DFT results

According to phonons at Γ and the response to a field (r2SCAN+rVV10), AgGaTe2 in I-42d (temperature: 600, bands: hse06, carriers: holes, doping: 19) has a static permittivity, as AMSET was given it of 12.0 and a polar phonon's effective energy of 23 meV. At the DFT (r2SCAN) level, CaCuAl4As2 in R-3m shows a formation energy of -0.49 eV per atom. According to DFT (r2SCAN), CrRu5B12 in P-6m2 has a volume of 8.7 Å³ per atom. At the Boltzmann equation in PET-MAD, on a structure that the potential relaxed and DFT didn't, with Au's mass set to 23 level, AuAlO2 in P63/mmc (temperature: 300, mass of: Au, mass: 23.0) shows a mean lattice thermal conductivity at 300 K by the Boltzmann equation in a learned potential, with one element's mass changed of 47.40 W/(m K), a lattice thermal conductivity in its best direction at 300 K by the Boltzmann equation in a learned potential, with one element's mass changed of 51.45 W/(m K), a lattice thermal conductivity in its worst direction at 300 K by the Boltzmann equation in a learned potential, with one element's mass changed of 39.30 W/(m K), a ratio of the best direction's lattice thermal conductivity to the worst's at 300 K by the Boltzmann equation in a learned potential, with one element's mass changed of 1.31, a mean lattice thermal conductivity with one isotope of each element at 300 K by the Boltzmann equation in a learned potential, with one element's mass changed of 47.45 W/(m K) and a mean width of the phonons, as a share of their frequency, at 300 K by the Boltzmann equation in a learned potential, with one element's mass changed of 0.71 %. According to DFT (PBEsol), rock-salt ScO has a resistivity at 300 K of 23.3 μΩ cm. At the ensemble Monte Carlo (on r2SCAN's valleys corrected by HSE06) level, Be3SiAs2Se2 in Pmc2_1 (bands: hse06, direction: fastest, kelvin: 300, field: 100, length: 50) shows a drift velocity of electrons at 100 kV/cm of 1.02 10⁷ cm/s, a mean energy of electrons at 100 kV/cm of 0.115 eV, a mean velocity of electrons over their first 50 nm at 100 kV/cm of 0.98 10⁷ cm/s and an electron mobility along the field by Monte Carlo of 300 cm²/(V s). At the the Bethe-Salpeter equation (on r2SCAN's bands, from G0W0's gap) level, Ca2InO(OH)3 in R3m (gap: G0W0) shows a calculated photon energy of the first bright exciton (counted from G0W0's gap) of 2.37 eV. At the AMSET without the carriers' screening of phonons (r2SCAN's bands fitted to HSE06's, with spin-orbit coupling) level, Ag2ZnIn2S5 in Cm shows a mobility of holes at 600 K by AMSET of 9 cm²/(V s), a peak power factor with holes at 600 K by AMSET of 4.1 μW/(cm K²), a Seebeck coefficient with 10¹⁹ holes per cm³ at 600 K by AMSET of 390 μV/K, a peak figure of merit with holes at 600 K for an assumed lattice of 0.22, a mobility of holes at 600 K by AMSET along the second-best axis of 4 cm²/(V s) and a rate at which polar phonons scatter holes in the pure crystal at 600 K of 198.8 per ps.